Calculated properties

At the rev-vdW-DF2 level, PdNb$_{2}$S$_{6}$ (#12) shows an average distance from the Nb site to its 5 nearest neighbors of 2.490 Å.